Computed values

compound, system, method, remark, result
"SnH4 bound to hydroxylated α-Al2O3(0001), areal density of bridging OH 15.3/nm²", "molecular adsorption, coverage 0.73 nm⁻²", RPBE-D3//r2SCAN+rVV10, not checked against measurements, adsorption energy (negative if bound) -0.40 eV
"HNMe2 adsorbed on fluorinated wurtzite ZnO(10-10), with 11.9 F per nm²", "molecular adsorption, coverage 0.75 nm⁻²", ωB97M-V//r2SCAN+rVV10, "not checked against measurements; the surface is metastable, as it has a lower form; a bond of the surface opens", adsorption energy (negative if bound) -1.55 eV
N2H4 adsorbed on bare rutile-phase TiO2(110), "molecular adsorption, coverage 0.87 nm⁻²", HSE06-D3//r2SCAN+rVV10, depends on the slab's thickness, adsorption energy (negative if bound) -1.93 eV
SiHMe3 adsorbed on α-cristobalite SiO2(101) with 4.9 single silanols per nm², "molecular adsorption, coverage 0.61 nm⁻²", r2SCAN+rVV10, this method missed its lab check, adsorption energy (negative if bound) -0.42 eV
WOCl3 adsorbed on W(110), -, rev-vdW-DF2, this method missed its lab check, "adsorption energy (negative if bound) -5.07 eV; formation energy (against W(s), HCl(g), H2O(g) and H2(g)) -5.30 eV"
MeOH adsorbed on amorphous HfO2 with 6.7 OH per nm², "molecular adsorption, coverage 0.84 nm⁻²", RPBE-D3//r2SCAN+rVV10, "not checked against measurements; one small patch, and a learned potential made the glass", adsorption energy (negative if bound) -0.86 eV
H* on β-Si3N4(10-10) covered with 4.5 NH2 and 4.5 NH per nm², adsorbate density 0.76 nm^-2, RPBE-D3//r2SCAN+rVV10, not checked against measurements; a self-trapped state could be lower, adsorption energy (negative if bound) -0.42 eV; adsorption energy (against half a free H2 molecule) 1.87 eV
CoCl2 adsorbed on Co/Si-terminated CoSi(100), -, rev-vdW-DF2, this method missed its lab check, "adsorption energy (negative if bound) -3.98 eV; formation energy (against Co(s), HCl(g) and H2(g)) -2.48 eV"
"HNMe2 adsorbed on Si(100)-(2×1), with one F on each dimer atom", "molecular adsorption, coverage 0.85 nm⁻²", RPBE-D3//r2SCAN+rVV10, not checked against measurements, adsorption energy (negative if bound) -0.52 eV
"Hf(OEt)4 adsorbed on Si0.5Ge0.5(100)-(2×1), with one H on each dimer atom", "molecular adsorption, coverage 0.41 nm⁻²", HSE06-D3//r2SCAN+rVV10, "not checked against measurements; one random arrangement of the alloy; counts from the monomer, though the vapour can be largely dimers; at best metastable, as a reacted form is lower in r2SCAN+rVV10", adsorption energy (negative if bound) -0.82 eV
CO adsorbed on Ru(0001) precovered with 5.9 N per nm², 1.02 nm² cell, RPBE//rev-vdW-DF2, the same calculation in rev-vdW-DF2 missed its lab check on clean surfaces, adsorption energy (negative if bound) -1.44 eV; change in adsorption energy from the clean surface (positive if weaker) 0.21 eV
"1,2,4-triazole adsorbed on bare RuO2(110)", "coverage 0.85 per nm², intact", rev-vdW-DF2, the same calculation in r2SCAN+rVV10 missed its lab check, adsorption energy (negative if bound) -2.08 eV
"Mo(C6H6)2 adsorbed on TiN(111), with a full layer of O in the places of the next N", "coverage 1.08 per nm², intact", vdW-DF2, not checked against measurements; an idealized termination, adsorption energy (negative if bound) -1.34 eV
HNMe2 adsorbed on bare Mo(110), "coverage 0.89 per nm², intact", r2SCAN+rVV10, this method missed its lab check, adsorption energy (negative if bound) -1.45 eV
"atomic Cl adsorbed on fluorinated rutile SnO2(110), with 4.7 terminal F and 4.7 bridging F per nm²", adsorbate density 0.78 nm^-2, HSE06-D3//r2SCAN+rVV10, not checked against measurements; depends on the slab's thickness, adsorption energy (negative if bound) -0.21 eV; adsorption energy (against half a free Cl2 molecule) 1.11 eV
methanol adsorbed on clean AlN(10-10), "molecular adsorption, coverage 1.08 nm⁻²", HSE06-D3//r2SCAN+rVV10, "not checked against measurements; at best metastable, as a reacted form is lower in r2SCAN+rVV10", adsorption energy (negative if bound) -1.61 eV
BH2OC(CH3)(CHC(CH3)(O)) adsorbed on Ir(211), -, optB88-vdW//rev-vdW-DF2, "the same calculation in rev-vdW-DF2 missed its lab check; a bond is so stretched that an adsorbate may be little more than its pieces; some starts fell apart, so it may be short-lived", "adsorption energy (negative if bound) -2.62 eV; formation energy (against BH3(g), H2O(g), CH4(g) and H2(g)) 0.86 eV"
"HNMe2 adsorbed on hydroxylated monoclinic ZrO2(-111), with 4.5 bridging OH per nm²", "molecular adsorption, coverage 0.75 nm⁻²", rev-vdW-DF2//r2SCAN+rVV10, not checked against measurements, adsorption energy (negative if bound) -1.22 eV
SiMe2Cl2 adsorbed on bare C54-TiSi2(001), "molecular adsorption, coverage 0.64 nm⁻²", r2SCAN+rVV10, "not checked against measurements; the thin slab distorts; the surface is metastable, as it has a lower form; at best metastable, as a reacted form is lower in r2SCAN+rVV10", adsorption energy (negative if bound) -0.90 eV
H2S adsorbate on a clean RuAl(110) substrate, "molecular adsorption, coverage 1.00 nm⁻²", r2SCAN+rVV10, "this method missed its lab check; at best metastable, as a reacted form is lower in r2SCAN+rVV10", adsorption energy (negative if bound) -1.31 eV
MeOH adsorbed on bare α-MoO3(010), "molecular adsorption, coverage 0.77 nm⁻²", HSE06-D3//r2SCAN+rVV10, -, adsorption energy (negative if bound) -0.30 eV
Hf(OMe)4 adsorbed on bare monoclinic WO3(001), "coverage 0.92 per nm², intact", rev-vdW-DF2//r2SCAN+rVV10, "not checked against measurements; partly dissociated, with a bond stretched by over 18%; counts from the monomer, though the vapour can be largely dimers", adsorption energy (negative if bound) -2.00 eV
RhH(PF3)4* on Rh(111), -, optB88-vdW//rev-vdW-DF2, "the same calculation in rev-vdW-DF2 missed its lab check; an adsorbed state has a lower form, perhaps behind a barrier", "adsorption energy (negative if bound) -1.32 eV; formation energy (against Rh(s), HF(g), PH3(g) and H2(g)) -9.32 eV"
HF on the clean diamond(100)-(2×1) surface with symmetric dimers, "molecular adsorption, coverage 0.99 nm⁻²", RPA@PBEsol//r2SCAN+rVV10, not checked against measurements, adsorption energy (negative if bound) -0.06 eV
NbBr3 on Si-terminated NbSi2(10-12), -, RPBE//rev-vdW-DF2, the same calculation in rev-vdW-DF2 missed its lab check; the surface itself rearranges, "adsorption energy (negative if bound) -3.11 eV; formation energy (against Nb(s), HBr(g) and H2(g)) -3.86 eV"
Co(iPr-amd)2 adsorbed on Si-terminated CoSi2(111), "iPr-amd: N,N'-diisopropylacetamidinate", rev-vdW-DF2, this method missed its lab check, "adsorption energy (negative if bound) -2.64 eV; formation energy (against Co(s), CH4(g), NH3(g) and H2(g)) 12.62 eV"
"CH3NCH2/ScSi(010) (Sc/Si-terminated, axis convention c < a < b)", -, rev-vdW-DF2, this method missed its lab check; the program warned about an electronic state, "adsorption energy (negative if bound) -1.74 eV; formation energy (against CH4(g), NH3(g) and H2(g)) 1.37 eV"
NH3 adsorbate on a clean GaSb(110) substrate, "molecular adsorption, coverage 0.63 nm⁻²", rev-vdW-DF2//r2SCAN+rVV10, the same calculation in r2SCAN+rVV10 missed its lab check, adsorption energy (negative if bound) -1.02 eV
CH4 adsorbed on GaN(0001) with NH2 on 3/4 of the top Ga atoms and NH3 on the remaining 1/4, "molecular adsorption, coverage 0.95 nm⁻²", rev-vdW-DF2//r2SCAN+rVV10, not checked against measurements; the slab has an unscreened polarization field, adsorption energy (negative if bound) -0.12 eV
AlCl2I adsorbed on Al-terminated θ-CuAl2(001), -, RPBE//rev-vdW-DF2, the same calculation in rev-vdW-DF2 missed its lab check, "adsorption energy (negative if bound) -1.23 eV; formation energy (against Al(s), HCl(g), HI(g) and H2(g)) -4.04 eV"
SiCl2(CH3)2 adsorbed on Cu(111), -, optB88-vdW//rev-vdW-DF2, the same calculation in rev-vdW-DF2 missed its lab check, "adsorption energy (negative if bound) -0.54 eV; formation energy (against CH4(g), SiH4(g), HCl(g) and H2(g)) -2.03 eV"
SiHCl3/t-MoSi2(112) (Si-terminated), -, RPBE//rev-vdW-DF2, the same calculation in rev-vdW-DF2 missed its lab check, "adsorption energy (negative if bound) 0.22 eV; formation energy (against HCl(g), SiH4(g) and H2(g)) -1.92 eV"